First-principles data

Task: estimate the PBE0-D3(BJ) on r²SCAN+rVV10 geometries result for the reaction Si-N + NH3 → Si-NH2 + H-N of one molecule with one Si-N bond in a-SiCN:H (39 at.% H, Si₃₆N₂₂C₂₈H₅₄) (at one 1.79 Å bond picked for a low product, with the attacked Si bonded to 4 N, and the leaving N to 3 Si at angles of 112° and 127° to the bond) (remark: barely checked against measurements; the glass is a bond-switching model; probably about 0.2 eV too low, to judge by coupled cluster on molecules).
Answer: E(TS) − E(free molecule) − E(empty glass) 2.98 eV and activation energy Ea from the lowest-energy pre-reaction state at the bond 3.38 eV

Task: estimate the r²SCAN+rVV10 result for the reaction Mo(NMe2)4 → C8H23MoN4* + H* (by C-H scission; Mo(NMe2)4 = tetrakis(dimethylamido)molybdenum) at a full inhibitor layer of acetylacetone (enol) (bound by Hacac → C5H7O2* + ½ H2; 3.3 per nm²), less one molecule per cell, on bare molybdenum(110) (1.54 nm² cell) (remark: not checked against measurements; an unconfirmed saddle).
Answer: apparent activation energy relative to the separated reactants 0.06 eV, activation barrier relative to the adsorbed state 0.98 eV and shift of the transition-state energy by the inhibitor, inhibited less uninhibited surface, each at its best site 4.00 eV

Q: What does HSE06-D3(BJ)//r²SCAN+rVV10 give for the reaction [C11H19O2]* + RuO4 → [C11H19O2]O2RuO2* at a full inhibitor layer of 2,2,6,6-tetramethyl-3,5-heptanedione (enol) (bound by Hthd + NH2* → C11H19O2* + NH3; 1.7 per nm²) on a-Si₃N₄ with an areal density of 4.3 per nm² for NH₂ and 4.3 per nm² for NH (1.16 nm² cell) (remark: not checked against measurements; its edge-sharing tetrahedra may be unusually reactive; one patch of a glass that a learned potential made; the slab has a lower form)?
A: The apparent activation energy relative to the separated reactants is 0.53 eV and the reaction energy from the separated reactants to the adsorbed products is -1.40 eV.

Q: What does rev-vdW-DF2//r²SCAN+rVV10 give for the reaction O-H* + Ru(EtCp)(NC4H4) → O-Ru(EtCp)* + pyrrole (Ru(EtCp)(NC4H4) = (ethylcyclopentadienyl)(pyrrolyl)ruthenium) at a full inhibitor layer of acetic acid (bound by AcOH + OH* → C2H3O2* + H2O; 3.4 per nm²), less one molecule per cell, on amorphous SiO₂ surface bearing 4.1 OH groups per nm² (1.45 nm² cell) (remark: not checked against measurements; one patch of a glass that a learned potential made; the slab has a lower form)?
A: The apparent activation energy relative to the separated reactants is 0.32 eV, the activation barrier relative to the adsorbed state is 1.35 eV, the shift of the transition-state energy by the inhibitor, inhibited less uninhibited surface, each at its best site is 0.74 eV, the reaction energy from the separated reactants to the adsorbed products is 0.14 eV and the reaction energy to the fully separated products, referenced to the separated reactants is 0.69 eV.

Q: What does optB88-vdW//r²SCAN+rVV10 give for the reaction MoCl5 → MoCl4* + Cl* at a full inhibitor layer of bis(dimethylamino)dimethylsilane (bound by SiMe2(NMe2)2 + H* → SiC4H12N* + C2H7N; 1.8 per nm²), less one molecule per cell, on amorphous Al₂O₃ surface bearing 7.2 OH groups per nm² (1.11 nm² cell) (remark: not checked against measurements; one patch of a glass that a learned potential made; the slab has a lower form)?
A: The apparent activation energy relative to the separated reactants is -0.97 eV, the activation barrier relative to the adsorbed state is 0.76 eV, the shift of the transition-state energy by the inhibitor, inhibited less uninhibited surface, each at its best site is 0.61 eV and the reaction energy from the separated reactants to the adsorbed products is -1.43 eV.

Task: estimate the optB88-vdW//r²SCAN+rVV10 result for the reaction MoO2Cl2 → MoOCl2* + O* at a full inhibitor layer of pyridine (bound by pyridine → C5H4N* + H*; 3.8 per nm²) on bare C54-TiSi2(001) (1.57 nm² cell) (remark: not checked against measurements; a lower path may exist; the slab has a lower form; the top may be a constrained point on the way into the layer).
Answer: apparent activation energy relative to the separated reactants -1.07 eV and shift of the transition-state energy by the inhibitor, inhibited less uninhibited surface, each at its best site 3.87 eV

Task: estimate the rev-vdW-DF2//r²SCAN+rVV10 result for the reaction Ru(C6H6)(chd) → Ru(chd)* + C6H6* (Ru(C6H6)(chd) = (benzene)(1,3-cyclohexadiene)ruthenium) at a full inhibitor layer of bis(dimethylamino)dimethylsilane (bound by SiMe2(NMe2)2 → SiC6H17N2* + ½ H2; 1.9 per nm²) on bare Ru(0001) (1.57 nm² cell) (remark: not checked against measurements; a higher saddle may lie on the way; an unconfirmed saddle; the inhibitors move aside, over an unknown barrier).
Answer: apparent activation energy relative to the separated reactants 0.60 eV, activation barrier relative to the adsorbed state 1.25 eV and shift of the transition-state energy by the inhibitor, inhibited less uninhibited surface, each at its best site 3.16 eV

Task: estimate the optB88-vdW//r²SCAN+rVV10 result for the reaction O-H* + Hf(OtBu)4 → O-Hf(OtBu)3* + tBuOH (Hf(OtBu)4 = tetrakis(tert-butoxo)hafnium) at a full inhibitor layer of (dimethylamino)trimethylsilane (bound by SiMe3(NMe2) + H* → SiC3H9* + C2H7N; 2.5 per nm²) on amorphous HfO₂ surface bearing 6.7 OH groups per nm² (1.19 nm² cell) (remark: not checked against measurements; a surface atom is drawn up, over an unknown barrier; one patch of a glass that a learned potential made; the top may be a constrained point on the way into the layer).
Answer: apparent activation energy relative to the separated reactants -0.11 eV and shift of the transition-state energy by the inhibitor, inhibited less uninhibited surface, each at its best site 1.94 eV

Q: What does optB88-vdW//r²SCAN+rVV10 give for the reaction Mo(NMe2)4 → C8H23MoN4* + H* (by C-H scission, on the surface's metal atoms; Mo(NMe2)4 = tetrakis(dimethylamido)molybdenum) at a full inhibitor layer of aniline (bound by aniline → C6H6N* + ½ H2; 4.5 per nm²) on clean TiN(100) surface (1.78 nm² cell) (remark: not checked against measurements; from a constrained structure, not a true saddle; the inhibitors move aside, over an unknown barrier)?
A: The apparent activation energy relative to the separated reactants is 3.48 eV and the shift of the transition-state energy by the inhibitor, inhibited less uninhibited surface, each at its best site is 6.15 eV.

Q: What does optB88-vdW//r²SCAN+rVV10 give for the reaction OH* + aniline → NHPh* + H2O on hydroxylated monoclinic ZrO₂ (-111) surface with a bridging OH density of 4.5 nm⁻² (1.33 nm² cell) (remark: r2SCAN+rVV10 missed its lab check on barriers)?
A: The apparent activation energy relative to the separated reactants is -1.12 eV.

Q: What does rev-vdW-DF2 on r²SCAN+rVV10 geometries give for the reaction Si-O + NH3 → Si-NH2 + H-O of one molecule with one Si-O bond in H-free amorphous silicon oxycarbide with 9 at.% C (Si₄₂C₁₀O₆₄ model) (at one 1.61 Å bond picked as typical, with the attacked Si bonded to 4 O, and the leaving O to 2 Si at an angle of 122° to the bond) (remark: barely checked against measurements; the glass is a bond-switching model; probably about 0.2 eV too low, to judge by coupled cluster on molecules)?
A: The E(TS) − E(free molecule) − E(empty glass) is 1.52 eV and the activation energy Ea from the lowest-energy pre-reaction state at the bond is 1.88 eV.

Q: What does r²SCAN+rVV10 give for the reaction [S]* + Zr(NMe2)4 → NMe2* + [S]Zr(NMe2)3* (Zr(NMe2)4 = tetrakis(dimethylamido)zirconium) at a full inhibitor layer of butanethiol (bound by BuSH → C4H9* + S* + ½ H2; 2.7 per nm²) on bare W(110) (1.48 nm² cell) (remark: not checked against measurements; from a constrained structure, not a true saddle)?
A: The apparent activation energy relative to the separated reactants is 0.28 eV and the activation barrier relative to the adsorbed state is 0.84 eV.